Computed values

Task: estimate the HSE06-D3(BJ)//r²SCAN+rVV10 with a ωB97M-V cluster correction result for the etch step (*O)3SiF + HF(g) + H2O(g) → (*O)2SiF2 + *OH + H2O(g) (HF breaking the Si-O back bond, with H2O as the proton's relay; biaxially strained by -2%) on OH-terminated SiO$_{2}$(101) (α-cristobalite, single silanols, 4.9 OH nm⁻²) (computational cell spanning 1.57 nm² in the surface plane) (remark: not checked against measurements).
Answer: co-adsorption energy of both molecules before reaction (negative if bound) -1.19 eV, reaction energy (from the separated reactants to the separated products) 0.29 eV and reaction energy (from the separated reactants to the adsorbed products, before desorption) -0.40 eV

Q: What does r²SCAN-D4//ωB97X-D3(BJ) give for the product complex of the gas-phase protolysis Ru(Me-amd)2(CO)2 + CH3OH → Ru(Me-amd)(CH3O)(CO)2 + HMe-amd (singlet; HMe-amd: N,N'-dimethylacetamidine, Me-amd: N,N'-dimethylacetamidinate) (remark: not checked against measurements)?
A: The enthalpy at 298 K relative to the separated reactants is -61.6 kJ/mol.

Task: estimate the DFT-r2SCAN result for an O atom (bonded to 3 In and 1 Zn; 2.61 Å from the defect) at an O vacancy holding one H (charge -1; as H on metal; the missing O was bonded to 1 In and 3 Zn; nearest metals Zn at 2.2 Å, Zn at 2.2 Å, Zn at 2.2 Å, In at 2.3 Å and Zn at 2.7 Å) in amorphous In-Zn oxide (In:Zn = 1:1) (remark: such values missed their lab check; a learned potential made the glass; it may ionize in a larger cell; metals trap two of the electrons, and in HSE06 such forms are almost never as stable as charge +1).
Answer: quadrupole coupling C_Q of ¹⁷O 3.40 MHz and field-gradient asymmetry η 0.88

Q: What does DFT-HSE06 give for wz-GaN alloyed with P at an anion fraction of 2.08% (supercell of Ga$_{48}$PN$_{47}$, σ$_{ij}$ = 0 for all components) (remark: this method missed its lab check)?
A: The theoretical band gap (counting any defect levels) is 2.87 eV.

Task: estimate the PBEsol on rescaled r²SCAN geometries result for a substrate-free layer, 1.12 nm thick, parallel to the (10$\bar{1}$0) plane of molybdenum phosphide [P$\bar{6}$m2] (8-atomic-layer slab with inequivalent surfaces, ordered O overlayer adsorbed on the P-terminated top at a coverage of 9.7 atoms nm⁻², current in the [1$\bar{2}$10] direction at 300 K) (remark: not checked against measurements).
Answer: ballistic conductance per width (Fermi level shifted by -0.2 eV) 7.23 G₀/nm, ballistic conductance per width (Fermi level shifted by -0.1 eV) 7.25 G₀/nm, ballistic conductance per width (Fermi level shifted by +0.1 eV) 7.56 G₀/nm and ballistic conductance per width (Fermi level shifted by +0.2 eV) 7.44 G₀/nm

Task: estimate the HSE06 on r²SCAN geometries result for an O atom (bonded to 2 Ga and 2 Zn; to 2 Ga and 1 Zn without the defect; 3.77 Å from the defect) at interstitial H (charge +1; as a hydroxyl; nearest metals Ga at 2.4 Å, Ga at 2.5 Å, Ga at 2.6 Å, Zn at 2.9 Å and Zn at 3.1 Å) in amorphous Ga-Zn-O with Ga:Zn = 1:1 (remark: such values missed their lab check; a learned potential made the glass; includes a lasting rearrangement of the glass).
Answer: quadrupole coupling C_Q of ¹⁷O 3.69 MHz

Task: estimate the harmonic transition-state theory on RPBE//rev-vdW-DF2 result for the reaction cyclo[CH2CH2CH2CH2CHCH]* → cyclo[CH2CH2CH2CHCHCH]* + H* on Mo/Si-terminated tetragonal MoSi2(110).
Answer: log10 of the forward rate constant in s⁻¹ (200 °C) 4.2, log10 of the forward rate constant in s⁻¹ (300 °C) 5.8, log10 of the forward rate constant in s⁻¹ (400 °C) 6.9, log10 of the backward rate constant in s⁻¹ (300 °C, per site at unit coverages) 9.1 and log10 of the reaction probability per collision from the gas (300 °C) -12.6

Task: estimate the DFT-HSE06 result for In on P's site near the interface of Al2O3 on In-terminated InP(001) (1.1 Å into the InP from interface 2, the lower cation-terminated (001) face of InP against Al2O3, at a site bonded to 4 In) (remark: one site in one model; one charge is only metastable; includes a wider rearrangement of the stack; this method missed its lab check).
Answer: vertical level above valence band of InP (charge -1 to -2) 1.77 eV, relaxation energy after the vertical transition (charge -1 to -2) 0.23 eV, vertical level above valence band of InP (charge -2 to -1) 1.28 eV, relaxation energy after the vertical transition (charge -2 to -1) 0.27 eV and mass-weighted displacement ΔQ between the charge states (-1/-2) 3.3 amu^½ Å

Q: What does r²SCAN+rVV10 on r²SCAN geometries give for an extra Co atom in amorphous Ta2O5 (charge +2, Fermi level at mid-gap, mean over cells' lowest sites) (remark: not checked against measurements; a learned potential made the glass)?
A: The solution energy (against bulk Co) is -0.93 eV and the solution energy (against a free Co atom) is -5.82 eV.

Q: What does DFT-r2SCAN give for a Zn atom (bonded to 5 O; 3.83 Å from the defect) at an O vacancy (charge +2; the missing O was bonded to 1 In, 2 Ga and 1 Zn; nearest metals Zn at 2.4 Å, Ga at 2.5 Å, In at 2.8 Å, Ga at 2.9 Å and Ga at 3.5 Å) in amorphous In-Ga-Zn oxide (In:Ga:Zn = 3:2:1) (remark: not checked against measurements; a learned potential made the glass; without the cell's charged background, about 0.2 eV higher per unit of positive charge; with the core hole its sign may differ)?
A: The initial-state Zn 1s binding-energy shift (relative to its element's mean in the defect-free film) is -0.06 eV and the initial-state Zn 1s binding-energy shift (relative to the same atom without the defect) is -0.04 eV.

Task: estimate the PBEsol on r²SCAN geometries result for La impurity in molybdenum [Im$\bar{3}$m] (remark: the same calculation in r2SCAN missed its lab check on differences between solutes).
Answer: equilibrium activation energy of diffusion by vacancies, from its most stable site 3.91 eV

Q: What does r²SCAN+rVV10 give for the reaction Zn-O + H2 → Zn-H + H-O of one molecule with one Zn-O bond in a-InGaZnO$_{4}$ (at one 1.99 Å bond picked for a low product, with the attacked Zn bonded to 4 O, and the leaving O to 1 Ga, 1 Zn and 1 In at angles of 100° and 116° to the bond, with the molecule beside it, before it reacts) (remark: a learned potential made the glass; other bonds change too)?
A: The Bader charge of the attacked Zn is 1.33 e, the Bader charge of the leaving O is -1.28 e, the Bader charge of the molecule's attacking H is -0.15 e and the Bader charge of the transferred H is 0.13 e.

Task: estimate the r²SCAN+rVV10 on rev-vdW-DF2 geometries result for an ordered monolayer of the alcohol C12H26O (R-OH → RO* + ½ H2, R = dodecyl) on pristine (111) facet of Au (packing density 5.49 molecules/nm², 2 per supercell) (remark: this kind of calculation missed its lab check; such changes were mostly too negative; without the herringbone reconstruction).
Answer: change in work function on coating -0.59 eV

Q: What does DFT-r2SCAN give for an O atom (bonded to 4 In; 3.75 Å from the defect) at interstitial H (charge -1; as H on metal; nearest metals In at 2.1 Å, In at 2.2 Å, In at 2.4 Å, In at 2.5 Å and In at 3.2 Å) in amorphous In$_{2}$O$_{3}$ (remark: such values missed their lab check; a learned potential made the glass; usually not the lowest form at this charge; includes a lasting rearrangement of the glass)?
A: The quadrupole coupling C_Q of ¹⁷O is -1.56 MHz and the field-gradient asymmetry η is 0.66.

Task: estimate the DFT-r2SCAN result for B on C's site next to a vacancy of Si in 4H-SiC [P63mc] (on the hexagonal site of Si and the quasi-cubic site of C, net spin 0 μB at charge +3 and 1 μB at charge +2) (remark: it has rearranged away from the named sites; the spin is unsure; may be a broken-symmetry spin state; one charge is never the lowest (negative U); such values missed their lab check).
Answer: relaxation energy (charge +3, from the geometry of charge +2) 0.30 eV, Huang Rhys factor (charge +3, from the geometry of charge +2) 4.7, effective phonon energy (charge +3, along the +3/+2 configuration coordinate) 54 meV, relaxation energy (charge +2, from the geometry of charge +3) 0.29 eV, Huang Rhys factor (charge +2, from the geometry of charge +3) 4.6 and effective phonon energy (charge +2, along the +3/+2 configuration coordinate) 52 meV

Q: What does LAK with a full core hole on r²SCAN geometries give for an O atom (neighbours Ga at 1.85 Å (which has 4 O), Zn at 1.99 Å (4 O), Zn at 2.05 Å (4 O), Zn at 2.06 Å (4 O)) in a-InGaZnO (In:Ga:Zn = 2:1:3) (defect-free quenched configuration #3, spectral broadening 1 eV, measured ZnO peak used as the energy calibration standard) (remark: not checked against measurements; a learned potential made the glass)?
A: The peak cross-section of the O K-edge absorption (1st of 2 peaks) is 1.39 Mb and the peak cross-section of the O K-edge absorption (2nd of 2 peaks) is 1.08 Mb.